First-principles data

When Ag2SnSSe2 (010) in Cmc21, no. 36 (10.9 Å thick) is calculated with HSE06, the computed direct band gap is 1.483 eV.
When the (010) surface of alpha-RuP4 in P21/c (7.0 Å film) is calculated with HSEsol, the computed direct band gap is 0.830 eV. Experimentally, bulk RuP4 (r, CdP4 type, P21/c) has a band gap of 0.38 eV (powder, 300 to 500 K, thermal gap, twice the resistivity activation energy, resistivity vs temperature).
When O3-type sodium titanium disulfide (11-20) (6.9 Å thick) is calculated with HISS (remark: doubtful), the computed direct band gap is 1.046 eV.
We ran HISS+SOC on Mg2CdHgSe4 (010) in Cm, no. 8 (8.6 Å thick) and found that its computed direct band gap is 2.858 eV.
When Rb2LiAlH6 in Fm-3m, no. 225 is calculated with r2SCAN+D4+SOC, the computed direct band gap is 3.323 eV.
When potassium peroxide (KO) in Cmce, no. 64 is calculated with PBEsol, the computed direct band gap is 2.574 eV.
We ran HSE06 on SrTaF7 (010) in P21/m, no. 11 (14.4 Å thick) and found that its computed direct band gap is 7.608 eV.
When CsInBr3 in Fm-3m, no. 225 is calculated with HSE06, the computed direct band gap is 2.309 eV.